Cd<sub>2</sub>P<sub>6</sub>O<sub>17</sub> (P2<sub>1</sub>/c) by r2SCAN → effective mass of holes along c* 2.3 mₑ, m<sub>h</sub>* (∥ a) 13 mₑ
Mg<sub>2</sub>SnVO<sub>6</sub> (P1) by r²SCAN+U → hole eff. mass (14° from [1−10]) 7.7 mₑ, hole eff. mass (21° from [11−1]) 18 mₑ, hole eff. mass (8° from [101]) 25 mₑ
Tl2(C2H2O4)(C2O4) (P21/c) by r²SCAN+rVV10 → hole mass 6° off the ab-plane normal 2.4 mₑ, hole mass along the b-axis 7.8 mₑ, m<sub>h</sub>* (6° from a) 9.2 mₑ
CaLaFeTiO<sub>6</sub> (Pc) by r²SCAN+U → hole mass along the b-axis 3.1 mₑ, m<sub>h</sub>* (∥ a) 3.3 mₑ, effective mass of holes along c* 6.8 mₑ
CaTi2O4 (Pmmn) by r²SCAN+U → m<sub>h</sub>* (∥ a) 2.4 mₑ, hole mass along the b-axis 23 mₑ
Cs<sub>2</sub>AcIO<sub>6</sub> (R-3m) by r2SCAN → effective hole mass parallel to the ab plane 11 mₑ
BaTeO<sub>3</sub> (barium tellurite) (P2<sub>1</sub>/m) by r2SCAN → m<sub>h</sub>* (∥ a) 0.64 mₑ, hole mass along the b-axis 6.0 mₑ, effective mass of holes along c* 11 mₑ
RbCaNdCl<sub>6</sub> (P-31c) by r²SCAN+rVV10 → effective hole mass parallel to the ab plane 13 mₑ, m*<sub>h</sub>,∥c 2.6 mₑ
LiY<sub>2</sub>AgTe<sub>4</sub> (P2/m) by r²SCAN+rVV10 → hole mass along the b-axis 0.30 mₑ, valence-band hole effective mass at an angle of 2° to c 0.35 mₑ, effective hole mass along a direction tilted 2° from the normal to the b–c plane 0.73 mₑ
Cs<sub>2</sub>Ag<sub>2</sub>CdCl<sub>6</sub> (R-3m) by r²SCAN+rVV10 → effective hole mass parallel to the ab plane 1.5 mₑ, m*<sub>h</sub>,∥c 22 mₑ
Cr(BF<sub>4</sub>)F (C2/c) by r²SCAN+U → effective hole mass along a direction tilted 12° from the normal to the b–c plane 15 mₑ, hole mass along the b-axis 18 mₑ
Tl2InGaSe4 (I-4) by r²SCAN+rVV10 → effective hole mass parallel to the ab plane 0.64 mₑ, m*<sub>h</sub>,∥c 1.4 mₑ
K<sub>2</sub>TcBr<sub>2</sub>Cl<sub>4</sub> (C2/m) by r²SCAN+rVV10 → hole mass along the b-axis 1.7 mₑ, m*<sub>h</sub>,∥c 1.9 mₑ, effective mass of holes normal to the (100) plane 27 mₑ
Mg<sub>2</sub>FeTa<sub>2</sub>O<sub>8</sub> (C2/c) by r²SCAN+U → m*<sub>h</sub>,∥c 35 mₑ, hole mass along the b-axis 50 mₑ
EuGaTeO<sub>6</sub> (P-31c) by r2SCAN → effective hole mass parallel to the ab plane 4.8 mₑ, m*<sub>h</sub>,∥c 4.2 mₑ
Ti2VO4 (Fdd2) by r²SCAN+U → hole mass along the b-axis 2.5 mₑ, m<sub>h</sub>* (∥ a) 4.4 mₑ, m*<sub>h</sub>,∥c 7.1 mₑ